the reaction SiBr4* → SiBr3* + Br* on W(110)
functional: rev-vdW-DF2
remark: this method missed its lab check; it probably has a faster way to split; no saddle, as the path falls straight to the products; a reactant or product has no intact minimum; further bonds break past the saddle
energy of the proposed path's top relative to the gas-phase reactant: -3.51 eV

BF3 on unpassivated RuAl(110), undissociated, 1.00 molecules/nm²
functional: r2SCAN+rVV10
remark: this method missed its lab check
adsorption energy (negative if bound): -0.41 eV

one Ru atom on free-standing monolayer 1H-MoS2 with two S vacancies, one in each face and as close as they can be, at 2% biaxial tension, at the transition state for passing through
functional: r2SCAN+rVV10
distance from the sheet's mid-plane: 0.00 Å
Bader charge of Ru: -0.36 e
shortest Ru-Mo distance: 2.25 Å
deformation energy of the sheet: 2.72 eV

Ti-alloyed polar Pca2₁ ZrO2 with Ti on 6.25% of cation sites, (111)-oriented film at +2% epitaxial strain, biaxial, one Zr30Ti2O64 special quasirandom structure, uniform switching through the Pbcm phase, oxygen ions passing through the cation planes
functional: HSE06 on r2SCAN+rVV10 geometries
remark: not checked against measurements
switching barrier: 183.0 meV per formula unit

alpha-quartz SiO2, missing O atom neighboring substitutional P on the Si site, defect charge +1, C1 point symmetry
functional: HSE06 at r2SCAN's lattice
mean distance from P to 3 O neighbours (for the defect's P): 1.551 Å

CoSi in P2_13, substitutional B on the Si site
functional: DFT-PBEsol
remark: not checked against measurements
formation energy relative to that of B's most stable site (extreme Co-rich limit, where a native defect costs no energy): 0.00 eV
formation energy relative to that of B's most stable site (extreme Si-rich limit, where a native defect costs no energy): 0.00 eV
formation energy relative to that of B's most stable site (chemical potentials midway between their two extremes): 0.00 eV

an isolated pair of neutral K and W atoms, lowest electronic state found, classical scattering by the repulsive part of the potential, by centre-of-mass energy
functional: scalar-relativistic MP2
remark: not checked against measurements; less sure, as one determinant describes the pair poorly
momentum-transfer cross section (at 100 eV): 4.26 Å²
momentum-transfer cross section (at 300 eV): 2.63 Å²
momentum-transfer cross section (at 1000 eV): 1.43 Å²

perovskite SrTiO3 with 4 Sr replaced by Ba in a supercell of 8 formula units, one quasi-random cell, (001) film at +3% biaxial strain, space group Ama2, pseudocubic axes a ≤ b, single domain at 0 K and fixed strain
functional: DFT (LDA)
remark: the same calculation in r2SCAN+rVV10 missed its lab check; for one orientation of the dopants; the cell is polar, so this may be a frozen ferroelectric's response; omits the quantum motion that keeps real SrTiO3 non-polar
permittivity between fields of ±1 MV/cm (normal to the film): 61.6
polarization induced by 1 MV/cm (normal to the film): 5.36 μC/cm²
energy density stored at 1 MV/cm (normal to the film): 2.66 J/cm³

the gas-phase dissociative electron attachment e⁻ + SiH3(NHMe) → SiH3⁻ + NHMe
functional: PBE0-D3(BJ)//ωB97X-D3(BJ)
remark: not checked against measurements
thermochemical threshold energy at 0 K: 2.56 eV

gaseous AlCl2, name: aluminium dichloride
functional: ωB97M-V//ωB97X-D3(BJ)
adiabatic ionization energy: 7.73 eV

gas-phase ligand exchange AlH(CH3)2 + AlH(CH3)2 → AlH2(CH3) + Al(CH3)3
functional: collision-limit rate theory on PBE0-D3(BJ)//ωB97X-D3(BJ)
remark: not checked against measurements; no saddle was found, and the real rate may be far lower; the pair may be trapped as a complex
log10 of an upper bound on the rate constant in cm³ molecule⁻¹ s⁻¹ (100 °C, high-pressure limit): -10.2
log10 of an upper bound on the rate constant in cm³ molecule⁻¹ s⁻¹ (200 °C, high-pressure limit): -10.1
log10 of an upper bound on the rate constant in cm³ molecule⁻¹ s⁻¹ (300 °C, high-pressure limit): -10.1
log10 of an upper bound on the rate constant in cm³ molecule⁻¹ s⁻¹ (400 °C, high-pressure limit): -10.1

gaseous TaHCl2, name: dichlorohydridotantalum
functional: ωB97X-D3(BJ)
Hirshfeld charge on the Ta atom: 0.44 e
Hirshfeld charge on the H atom: -0.14 e
Hirshfeld charge on each Cl atom: -0.15 e
Hirshfeld spin population on the Ta atom: 1.91
Hirshfeld spin population on the H atom: 0.03
Hirshfeld spin population on each Cl atom: 0.03